Computed values

PbGaGeH (P3m1, trigonal) / r2SCAN / volume 19.2 Å³/atom